1. Y2S2Te (Immm): HSE06 hybrid DFT calculated energy band gap 2.64 eV
2. Ca3Ga6BiSb2 (C2/m): HISS calculated energy band gap 0.00 eV